r2SCAN meta-GGA predicts that Sr2CoRuO6 in P1, no. 1 has a net magnetization of 0.00 μ_B/atom.

r²SCAN+rVV10 gives BaH3BO4 in P-1, no. 2 a net magnetization of 0.00 μ_B/atom.